DFT results

N on F's site in CaF2 (space group Fm-3m) was studied in DD-RSH-CAM, where its nearest-neighbour N–F distance, charge state +4 equals 1.32 Å, its displacement of N from the lattice site in charge state +4 equals 0.36 Å, its nearest-neighbour N–F distance, charge state +3 equals 1.31 Å, its displacement of N from the lattice site in charge state +3 equals 0.17 Å, its nearest-neighbour N–F distance, charge state +2 equals 1.42 Å and its displacement of N from the lattice site in charge state +2 equals 0.39 Å.